Calculated properties

SCAN predicts that Sr2ZrGeO6 (I4/m) has a calculated VBM–CBM gap of 4.84 eV.

r²SCAN+rVV10 predicts that WSi₂N₄ (R3m, No. 160) has a calculated VBM–CBM gap of 2.27 eV.

hybrid DFT (HSE06) predicts that Ta₃V₃MoSe₁₄ (R3, No. 146) has a calculated VBM–CBM gap of 0.63 eV.

hybrid DFT (HSE06) gives Zr₂₄Sn₇RuO₆₄ (P4̄3m, No. 215) a calculated VBM–CBM gap of 3.67 eV.

G0W0 with spin-orbit coupling gives lithium tetrabromopalladate(II) (Cmce, No. 64) a calculated VBM–CBM gap of 1.93 eV.

hybrid DFT (HSE06) predicts that BaCd₂Te₃ (Pmn2₁, No. 31) has a calculated VBM–CBM gap of 1.83 eV.

hybrid DFT (HSE06) gives Mg₁₅AlTe₁₆ (C2/m, No. 12) a calculated VBM–CBM gap of 2.96 eV.

r²SCAN+rVV10 predicts that Tl₅Nb₄Se₈ (R3m, No. 160) has a calculated VBM–CBM gap of 0.00 eV.